Computed values

HSE06 predicts that arsenic-site nitrogen adjacent to a gallium-on-arsenic antisite in GaAs (gallium arsenide) (charge +1, spin 1/2, about C1 symmetry, nucleus: As with 4 Ga at 2.45 to 2.47 Å, 3.83 Å from the atom with the most spin) (remark: the isotropic part lacks core polarization; in a test radical the isotropic part was over 25% off the all-electron value) has an isotropic ⁷⁵As hyperfine coupling a of 29.1 MHz and an axial ⁷⁵As hyperfine coupling b (A∥ = a + 2b) of 17.6 MHz.